perovskite KMgF3 [Pm-3m], interstitial F | r²SCAN with HSE06 band edges | 0–0 transition energy for electron capture starting from charge state 0: 6.34 eV | reorganization energy for electron capture by the q = 0 defect: 2.72 eV | ⟨ħω⟩ (e⁻ capture, initial q = 0): 63 meV | lower bound on the Huang–Rhys factor S for electron capture in charge state 0: 43.4 | classical electron capture barrier ΔE_b (initial charge 0): 1.21 eV | luminescence peak if a centre of charge 0 captures an electron radiatively: 3.63 eV
La3 Ni3 Zn1 [Cmcm, orthorhombic], Si as a dilute alloying solute | r2SCAN meta-GGA (remark: it replaces Zn; with a chemical potential of -0.55 eV for the replaced atom) | enthalpy of solution from the pure element: -1.63 eV
Ag3SbBr8 [R-3m] | r²SCAN+rVV10 | M_tot (monolayer): 2 μB per formula unit | geometric thickness of one layer (without vdW radii): 3.29 Å | center-to-center distance between adjacent layers in the bulk: 6.12 Å | nearest atom-pair distance across the interlayer gap: 3.70 Å
Nd1 Os2 Si2 [I4/mmm, tetragonal], (101) surface plane, top layer Si, then Os | r2SCAN meta-GGA | workfunction: 4.8 eV
Hf1 S2 [Fd-3m, cubic], V_S | HSE06 hybrid DFT (remark: further charges may be stable) | (2+/+) CTL above the VBM: 1.42 eV | (2+/+) CTL below the CBM: 0.02 eV | (+/0) CTL above the VBM: 1.43 eV | (+/0) CTL below the CBM: 0.00 eV
β-RbSmMo2O8, Rb_Sm | r²SCAN with HSE06 band edges (remark: further charges may be stable) | PL FWHM (300 K, electron capture, initial charge -1): 0.77 eV
Sc5 Si3 [P6_3/mcm, hexagonal], Ga as a dilute alloying solute | r2SCAN meta-GGA (remark: it replaces Si) | solution enthalpy at the solid solubility limit: 0.02 eV | volume change: 3.3 Å³ per solute atom
B1 La3 N2 O3 [Pnma, orthorhombic], N_B, in the growth that favours it most | r²SCAN with HSE06 band edges (remark: further charges may be stable) | formation energy with the Fermi level at midgap: 4.12 eV
Cd4 S1 Se2 Te1 [I-42m, tetragonal], (001) surface plane, top layer half a layer of Cd, then 2 Se, from the bulk band edges | HSE06 hybrid DFT | ionization energy: 5.9 eV
F1 Rh1 S1 [P3m1, trigonal], Cl_S | r²SCAN+rVV10 with HSE06 band edges | (+/0) CTL above the VBM: 1.28 eV | (+/0) CTL below the CBM: 0.77 eV | (0/−) CTL above the VBM: 1.78 eV | (0/−) CTL below the CBM: 0.27 eV
Heusler YAu2In [Fm-3m], neutral Au vacancy, Au-rich | r2SCAN meta-GGA | formation energy before geometry optimization: 0.93 eV
Cs2 H2 O14 P4 Si1 [P-1, triclinic], (10-1) surface plane, top layer H (out of HP), then O, Cs, O, P (out of HP) and O, from the bulk band edges | HSE06 hybrid DFT | ionization energy: 7.4 eV
Hf3 N4 Sc2 [P-3m1, trigonal] | r2SCAN meta-GGA | E_f: -1.9 eV atom⁻¹
Ag1 Al1 Se1 Te1 [Cc, monoclinic], (11-1) surface plane, top layer Te, then Al, from the bulk band edges | HSE06 hybrid DFT | electron affinity: 3.9 eV
layered LiRhO2 [R-3m], (10-14) surface, ending in LiRhO2 over LiRhO2 | r2SCAN meta-GGA | shift of the outer O atoms toward the vacuum, relative to the slab midplane: -0.04 Å | shift of the outer Rh atoms toward the vacuum, relative to the slab midplane: 0.01 Å | shift of the outer Li atoms toward the vacuum, relative to the slab midplane: -0.05 Å
F8 Mg2 Ni1 Sr1 [Cmmm, orthorhombic], (110) surface plane, top layer half a layer of Mg, then F | r²SCAN+U | E_surf: 0.6 J m-2